DFT results

| formula | system | method | remark | result |
|---|---|---|---|---|
| In vacancy near the interface of Al2O3 on In-terminated InP(001) | d = 3.5 Å from interface 1 on the InP side, upper InP (001) face with cation termination contacting Al2O3, 4×P coordination | HSE06 hybrid DFT | one site in one model; this method missed its lab check | isotropic P-31 HFC of the atom with the most spin, q = -2 261.8 MHz |
| a Si dangling bond (backed by two N and one O) with P in place of the Si near the interface of Si2N2O on Si(001) | 3.4 Å into the amorphous Si2N2O from interface 2 | HSE06 hybrid DFT | one site in one model; this method missed its lab check | isotropic P-31 HFC of the atom with the most spin, q = -1 229.8 MHz |